N<sub>2</sub> adsorbed on the hydroxylated (110) surface of rutile SnO<sub>2</sub> carrying 4.7 terminal and 4.7 bridging OH per nm², adsorbed as the whole molecule, 0.78 per square nanometre by RPBE-D3//r2SCAN+rVV10 (remark: not checked against measurements; depends on the slab's thickness) → adsorption energy (negative if bound) -0.14 eV
second transition state in the aqueous oxidation of the Si-H bond of Si(GeH3)2(OH)-H (a cluster model of SiGe) by H2O2, 3 further explicit waters, etchant at 1 mol/L, multistep oxidation; at this point: H-O forms, Si-H breaks, O-O breaks and H transfer by ωB97M-V/SMD//B3LYP-D4 → Si-H Wiberg bond order (bond to the leaving group) 0.68, intrinsic atomic orbital charge on the central Si 0.98 e, intrinsic atomic orbital charge on the leaving H -0.15 e
palladium monosilicide (PdSi) (space group Pnma), Pd excess of 0.2 at.% by RPBE + transition-state theory with r2SCAN vibrations (remark: the same calculation in r2SCAN missed its lab check on diffusion in compounds; a lower path may exist) → Arrhenius activation energy at 300 °C of the net-transport (not tracer) diffusivity of Si (along c) 1.02 eV, log10 of the net-transport (not tracer) diffusivity of Si in cm²/s at 100 °C (along c) -17.0, log10 of the net-transport (not tracer) diffusivity of Si in cm²/s at 300 °C (along c) -12.2, log10 of the net-transport (not tracer) diffusivity of Si in cm²/s at 400 °C (along c) -10.9
silicon (Si), molybdenum interstitial defect (Mo<sub>i</sub>), charge +1, spin 1/2, about C3v symmetry, nucleus: Mo with 10 Si at 2.43 to 2.80 Å, part of the defect and with the most spin by r2SCAN on HSE06 geometries (remark: sensitive to the k-mesh) → net spin on the atom (in its Voronoi cell) 0.315 electrons
amorphous AlOF, reaction Al* + 3 F* + 3 Si(CH3)3(OCH3)(g) → Al vacancy + Al(OCH3)3(g) + 3 SiF(CH3)3(g) at a top Al atom (originally bonded to 4 F and 2 O), in a rebuilt form of the surface, 1.39 nm² cell by r2SCAN+rVV10 (remark: this method missed its lab check on which materials etch; one site of one small amorphous model) → overall reaction energy per atom removed 5.51 eV
clean ruthenium (0001) surface, reaction Hf(OtBu)4 → C16H35HfO4* + H* (by C-H scission; Hf(OtBu)4 = tetrakis(tert-butoxo)hafnium) at a full inhibitor layer of butanal (bound by butanal → C4H7O* + ½ H2; 3.8 per nm²), 1.57 nm² periodic slab model by r2SCAN+rVV10 (remark: the inhibitors move aside, over an unknown barrier) → reacting C-H distance at the transition state 1.84 Å, reacting H-Ru distance at the transition state 1.74 Å, reacting C-Ru distance at the transition state 2.30 Å
*BCl<sub>2</sub> → *BCl + *Cl over Mo(110) by RPBE//rev-vdW-DF2 (remark: not checked against measurements) → reaction energy (each species adsorbed separately) -1.27 eV
interstitial H in a non-crystalline In-Ga-Zn mixed oxide (In:Ga:Zn = 3:2:1 by moles of metal) by HSE06 (relaxed in HSE06) (remark: a learned potential made the glass; probably too shallow; leaves out levels buried in the valence band) → standard deviation over sites of the filled Kohn-Sham level of H (charge -1) 0.18 eV
amorphous InGaZnO<sub>4</sub> with 6.9×10¹⁴ OH/cm², reaction O-AlMe(OiPr)* + H2O → O-Al(OH)(OiPr)* + CH4 (co-reactant's ligand exchange; following O-H* + AlMe2(OiPr) → O-AlMe(OiPr)* + CH4; the grafted Al is bonded to two O of the surface), 1.16 nm² simulation cell by r2SCAN+rVV10 (remark: one patch of a glass that a learned potential made) → Bader charge of the reacting Al atom at the transition state 2.57 e, Bader charge of the reacting C atom at the transition state -0.60 e, Bader charge of the reacting O atom at the transition state -1.31 e, Bader charge of the reacting H atom at the transition state 0.52 e
bare WC(0001), ending in W, recoil ejection of C from the surface, 12.58 eV primary knock-on atom C, 1.35 Å deeper than the outermost atom, 6 C–W bonds to the slab, directed along the normal toward vacuum, 0.88 nm² cell, 0 K, one simulation by r2SCAN molecular dynamics → force pulling the C back (at 3.9 fs) 8.21 eV/Å, force pulling the C back (at 8.64 fs) 6.31 eV/Å, force pulling the C back (at 13.6 fs) -3.82 eV/Å, force pulling the C back (at 18.96 fs) -3.90 eV/Å, force pulling the C back (at 22.82 fs) 2.54 eV/Å, force pulling the C back (at 27.75 fs) 5.13 eV/Å
O2 adsorbed on α-cristobalite SiO2(101) with 4.9 Si-CH3 per nm², coverage 0.61 per nm², reacted: CH3O2 (with CH3 from the surface, on Si) by r2SCAN+rVV10 (remark: not checked against measurements; other products may be lower) → reactive adsorption energy from the gas (negative if exothermic) -1.64 eV
protolytic elimination of HCl from CoCl<sub>2</sub> + N<sub>2</sub>H<sub>4</sub> to form Co(NH<sub>2</sub>NH)Cl in the gas phase by PW6B95-D3(BJ)//ωB97X-D3(BJ) (remark: the same calculation in ωB97M-V missed its lab check on transition metals' reaction enthalpies) → reaction enthalpy at 298 K 67.2 kJ/mol
amorphous Ga-Zn oxide (Ga:Zn = 2:1), O atom (bonded to 3 Ga at 1.81 to 1.90 Å), defect-free, quenched sample 1 by r2SCAN (remark: such values missed their lab check; a learned potential made the glass) → quadrupole coupling C_Q of ¹⁷O 5.99 MHz, field-gradient asymmetry η 0.43
bond cleavage in NH<sub>3</sub>* to yield NH<sub>2</sub>* and H* on Rh(111) with an acetylacetonate adlayer of 1.9 ligands nm⁻², 1.57 nm² cell, acac: acetylacetonate by rev-vdW-DF2 (remark: this method missed its lab check on clean surfaces' barriers) → activation barrier from the adsorbed reactant 1.48 eV, reverse activation barrier from the separately adsorbed products 1.16 eV
Pca2_1 ZrO<sub>2</sub>(001) ferroelectric capacitor with Si-terminated CoSi<sub>2</sub>(001) electrodes under short-circuit boundary conditions, ferroelectric: 8 cation layers, single domain, electrodes: fluorite-type CoSi<sub>2</sub> strained to the ferroelectric, interfaces: abrupt, polarization reference: cubic fluorite by RPBE on r2SCAN+rVV10 geometries (remark: the same calculation in r2SCAN+rVV10 missed its lab check; includes any change in the interface's bonding) → change in the electron barrier on polarization switching (pointing away from the electrode minus toward it) 0.01 eV
gaseous AlMe2(nBu), name: butyldimethylaluminium by binary-encounter-Bethe (BEB) theory on Hartree-Fock orbitals with an ωB97M-V threshold (remark: not checked against measurements) → electron-impact ionization rate coefficient (Maxwellian electrons, kT = 2 eV) 4.5e-16 m³/s, electron-impact ionization rate coefficient (Maxwellian electrons, kT = 3 eV) 3.7e-15 m³/s, electron-impact ionization rate coefficient (Maxwellian electrons, kT = 5 eV) 2.5e-14 m³/s, electron-impact ionization rate coefficient (Maxwellian electrons, kT = 10 eV) 1.4e-13 m³/s
monoclinic hafnium dioxide (space group P2<sub>1</sub>/c), silver substituting for hafnium (Ag<sub>Hf</sub>), total magnetic moment 0 μB for q = -1 and 1 μB for q = -2 by HSE06 (remark: the host also self-traps holes; such energies were too low in their lab check) → vertical emission energy if radiative (hole capture at charge -2) 0.96 eV, vertical photoionization energy (hole release from charge -1) 3.36 eV
clean (110) surface of tungsten, one impact of a neutral 35 eV Ar atom, impact along the surface normal, target point offset 0.1 Å from the highest W, lateral distances 0.10 Å to top W and 1.48 Å to subsurface W (2.1 Å deep), substrate temperature 0 K by PBEsol molecular dynamics (remark: not checked against measurements; one trajectory, not a mean) → number of the slab's bonds left broken 0.00
polar orthorhombic (Pca21) Hf0.5Zr0.5O2 with Gd on 6.25% of the cation sites and compensating vacancies on 1.56% of the O sites, clamped to the polar phase's (001) plane at -1% biaxial strain, in its own lowest orientation, one quasi-random Hf15Zr15Gd2O63 cell by HSE06 on r2SCAN+rVV10 geometries (remark: not checked against measurements; 4f levels left out) → highest filled level relative to the polar Pca21 film's (aligned at the anions) 0.00 eV, lowest empty level relative to the polar Pca21 film's (aligned at the anions) 0.00 eV
Si2ON2 (space group Cmc21), interstitial Ti by HSE06 (remark: a lower state may be missing; less sure for a partly filled d or f shell; the host's gap may be too narrow; this method missed its lab check) → transition level above valence band (+3/+2) 0.81 eV, transition level below conduction band (+3/+2) 5.79 eV, transition level above valence band (+2/+1) 3.76 eV, transition level below conduction band (+2/+1) 2.83 eV, transition level above valence band (-1/-2) 5.30 eV, transition level below conduction band (-1/-2) 1.30 eV
gaseous Ta(NtBu)F3, name: (tert-butylimido)trifluorotantalum by r2SCAN-D4//ωB97X-D3(BJ) (remark: not checked against measurements) → vertical ionization energy 9.40 eV, adiabatic ionization energy 8.84 eV, adiabatic electron affinity 0.64 eV, anion vertical detachment energy 2.04 eV
amorphous In-Ga-Zn oxide (In:Ga:Zn = 4:2:3), Ga atom (bonded to 4 O; 3.94 Å from the defect) at an O vacancy holding one H (charge +1; as H on metal; the missing O was bonded to 2 In and 2 Zn; nearest metals In at 2.0 Å, Zn at 2.2 Å, In at 2.3 Å, Zn at 2.6 Å and In at 3.4 Å) by HSE06 on r2SCAN geometries (remark: such values missed their lab check; a learned potential made the glass) → quadrupole coupling C_Q of ⁷¹Ga -19.6 MHz
polar orthorhombic (Pca21) Hf0.5Zr0.5O2 with Al on 6.25% of the cation sites, Ce on 3.12% of the cation sites and compensating vacancies on 1.56% of the O sites, stress-free, one quasi-random Zr15Hf14Al2CeO63 cell, single domain, axis 1 the long one and 3 along the polarization as counted from fluorite by PBEsol (remark: not checked against measurements) → piezoelectric constant e33 -1.73 C/m², piezoelectric constant e31 -1.34 C/m², piezoelectric constant e32 -1.61 C/m², piezoelectric constant e15 -0.16 C/m², piezoelectric constant e24 0.82 C/m²
amorphous GaZnO_x (Ga/Zn = 1/5), Zn atom (bonded to 5 O; 3.87 Å from the defect) at an O vacancy (charge +2; the missing O was bonded to 1 Ga and 2 Zn; nearest metals Zn at 2.3 Å, Zn at 2.6 Å, Zn at 2.7 Å, Zn at 2.7 Å and Ga at 3.1 Å) by HSE06 on r2SCAN geometries (remark: such values missed their lab check; a learned potential made the glass; includes a lasting rearrangement of the glass) → quadrupole coupling C_Q of ⁶⁷Zn 16.0 MHz